DFT results

BEEF-vdW on rev-vdW-DF2 geometries run on bare Cu(100) surface, ordered monolayer of the phosphonic acid C4H11O3P (R-PO(OH)2 → RPO3* + H2, R = butyl), grafting density 4.51 molecules/nm², 2 per simulation cell (remark: not checked against measurements) finished: energy change per molecule on reaction of the gas with the uncoated surface (negative if energy is released) = -0.71 eV, work function of the surface without the monolayer = 4.73 eV